Compound & System & Functional & Remark & Charge state with the lowest formation energy at every Fermi level in the GaAs gap [e] \\
\hline
Ga dangling bond (backed by two As and one O) with added SH near the interface of Al2O3 on Ga-terminated GaAs(001) & 0.7 Å deep in GaAs, from interface 1 at its cation-terminated top (001) face bordering Al2O3 & r²SCAN & one site in one model; shallow levels aren't counted; a lower structure may be missing; the passivant also bonds to other atoms & 0.00 \\
interstitial H near the interface of HfO2 on Ga-terminated GaAs(001) & 4.4 Å into the amorphous HfO2 from interface 2, the lower cation-terminated (001) face of GaAs against HfO2, bonded to 1 O at charge +1, bonded to 2 Hf at charge -1 & TASK & one site in one model; shallow levels aren't counted; includes a wider rearrangement of the stack & 1 \\